{"formula": "Cu2ZnTiS4", "sg": "I-42m", "xc": "rev-vdW-DF2", "mean electron effective mass [electron masses]": 1.12}
{"formula": "AgAuBrI", "sg": "P3m1, #156", "xc": "PBE+D3(BJ)", "remark": "doubtful: the gap is so narrow that the bands may be inverted", "mean electron effective mass [electron masses]": 0.16}
{"formula": "ZnGeO2", "sg": "Cmc21, #36", "xc": "rev-vdW-DF2", "mean electron effective mass [electron masses]": 0.35}
{"formula": "SnCs4S4", "sg": "P-43m, #215", "xc": "PW91", "mean electron effective mass [electron masses]": 0.45}
{"formula": "MoWTeSe3", "sg": "P1, #1", "xc": "r2SCAN+rVV10", "remark": "doubtful", "mean electron effective mass [electron masses]": 0.58}
{"formula": "InBN2", "sg": "P3m1, #156", "xc": "DFT (PBEsol)", "mean electron effective mass [electron masses]": 0.18}
{"formula": "WZrO5", "sg": "I4mm, #107", "case": "at the lattice parameters of TiWO5", "xc": "r2SCAN meta-GGA", "mean electron effective mass [electron masses]": 0.45}
{"formula": "Pt2Ti2SiGe", "sg": "P-4m2, #115", "xc": "r2SCAN meta-GGA", "remark": "doubtful", "mean electron effective mass [electron masses]": 0.58}
{"formula": "CdP2 (cadmium diphosphide)", "sg": "I4122, #98", "case": "under +3% shear between [110] and [001]", "xc": "WC", "mean electron effective mass [electron masses]": 0.33}
{"formula": "monoclinic Li2ZrO3", "sg": "C2/c", "case": "+1% biaxial strain in the (001) plane, other dimensions held", "xc": "RPBE", "mean electron effective mass [electron masses]": 0.79}
{"formula": "FePO3", "sg": "R3m, #160", "xc": "DFT (PBEsol)", "mean electron effective mass [electron masses]": 4.48}
{"formula": "Sn2Ge2SeTe3", "sg": "Cm, #8", "xc": "TPSS", "remark": "doubtful: the gap is so narrow that the bands may be inverted", "mean electron effective mass [electron masses]": 0.28}
{"formula": "Ge2SbScTe5", "sg": "P3m1, #156", "case": "[1-100] axis strained uniaxially by +2%", "xc": "DFT (PBEsol)", "mean electron effective mass [electron masses]": 0.16}
{"formula": "GeSb2Te4", "case": "sheet, +1.5% biaxial strain in its plane", "xc": "DFT (PBEsol)", "remark": "doubtful: the gap is so narrow that the bands may be inverted", "mean electron effective mass [electron masses]": 0.09}
{"formula": "CsSb4F13", "sg": "I-4, #82", "xc": "DFT (PBEsol)", "mean electron effective mass [electron masses]": 1.83}
{"formula": "BiSb3Te6", "case": "isolated sheet, +1% equibiaxial in-plane strain", "xc": "RPBE+D3", "mean electron effective mass [electron masses]": 0.10}
{"formula": "Pb2O3 (dilead trioxide)", "sg": "P21/c, #14", "case": "[100] axis strained uniaxially by +3.6%", "xc": "DFT (PBEsol)", "mean electron effective mass [electron masses]": 1.36}
{"formula": "YSc2AlN4", "sg": "Cmme", "xc": "DFT (PBEsol)", "remark": "doubtful: the gap is so narrow that the bands may be inverted", "mean electron effective mass [electron masses]": 0.20}
{"formula": "alpha-lead monoxide", "sg": "P4/nmm, #129", "xc": "PBEsol+D3(BJ)", "mean electron effective mass [electron masses]": 0.32}
{"formula": "MgTiO3", "sg": "I4/mcm", "xc": "DFT (PBE)", "mean electron effective mass [electron masses]": 0.81}
{"formula": "ZrGeO4", "sg": "I-4m2", "xc": "r2SCAN meta-GGA", "mean electron effective mass [electron masses]": 0.59}
{"formula": "Hf2PbSrS6", "sg": "Amm2, #38", "xc": "r2SCAN meta-GGA", "mean electron effective mass [electron masses]": 0.43}
{"formula": "K2NiF4-type C2S", "case": "(110) plane strained biaxially by +2%, remaining dimensions unchanged", "xc": "DFT-LDA", "mean electron effective mass [electron masses]": 0.63}
{"formula": "La2Na2Si3O10", "sg": "I4/mmm, #139", "case": "-1.6% (001) biaxial strain", "xc": "r2SCAN meta-GGA", "mean electron effective mass [electron masses]": 1.13}
{"formula": "BeCd3S2Se2", "sg": "P3m1", "xc": "revPBE", "mean electron effective mass [electron masses]": 0.14}
{"formula": "K2SnBr6 (potassium hexabromostannate(IV))", "sg": "Fm-3m, #225", "case": "at a pressure of 2 GPa", "xc": "SCAN", "mean electron effective mass [electron masses]": 0.23}
{"formula": "Sn2O3", "sg": "P21/c", "case": "on the lattice of Pb2O3", "xc": "DFT (PBEsol)", "mean electron effective mass [electron masses]": 1.00}
{"formula": "Ga2In2Se3Te", "sg": "P3m1, #156", "xc": "r2SCAN+D3(BJ)", "remark": "doubtful: the gap is so narrow that the bands may be inverted", "mean electron effective mass [electron masses]": 0.12}
{"formula": "Cd4S3Se", "sg": "P-43m", "case": "+2% uniaxial strain along [110]", "xc": "GLLB-SC", "mean electron effective mass [electron masses]": 0.14}
{"formula": "HgZnS2", "sg": "P2", "case": "+2.4% uniaxial strain along [001]", "xc": "DFT (PBEsol)", "remark": "doubtful: the gap is so narrow that the bands may be inverted", "mean electron effective mass [electron masses]": 0.13}
{"formula": "HfZrSn2O6", "sg": "R3m, #160", "xc": "DFT (PBE)", "mean electron effective mass [electron masses]": 0.40}
{"formula": "ordered Ga1.5Al0.5O3", "sg": "R3, #146", "case": "+1.6% (0001) biaxial strain", "xc": "r2SCAN+D4", "mean electron effective mass [electron masses]": 0.29}